Calculated properties

| crystal | space group | system | functional | result |
|---|---|---|---|---|
| MgHg$_4$STe$_4$ | I$\bar{4}$m2 | - | PBEsol | bulk modulus 43 GPa |
| BiInO3 | Pna21 | +0.8% uniaxial strain along [010] | PET-OMAD-S (machine-learned potential) | energy relative to the unstrained cell 0.322 meV/atom; uniaxial stress, positive in tension 0.956 GPa |
| Nb$_6$AlGaC$_2$ | Amm2 | biaxial ε$_∥$ = +1%, (010) plane | PBEsol | theoretical band gap 0.00 eV |
| GaAs$_5$Se$_6$Te$_3$ | P3m1 | - | HSE06+D3 | theoretical smallest direct gap 0.787 eV |